ZnInF5 (zinc indium fluoride) (C2/c)
functional: DFT-r2SCAN
principal EFG component V_zz at the Zn site: 4.27 ×10²¹ V/m²
asymmetry parameter η of the Zn EFG tensor: 0.17
magnitude of the Zn quadrupole coupling constant: 12.6 MHz
Zn NQR frequency ν_NQR (highest line): 3.76 MHz
principal EFG component V_zz at the In site: -11.3 ×10²¹ V/m²
asymmetry parameter η of the In EFG tensor: 0.43

Y4CuO7 (yttrium copper oxide) (C2/m)
functional: DFT-r2SCAN
principal EFG component V_zz at the Cu site: -1.64 ×10²¹ V/m²
asymmetry parameter η of the Cu EFG tensor: 0.18
magnitude of the Cu quadrupole coupling constant: 8.73 MHz
Cu NQR frequency ν_NQR (highest line): 4.39 MHz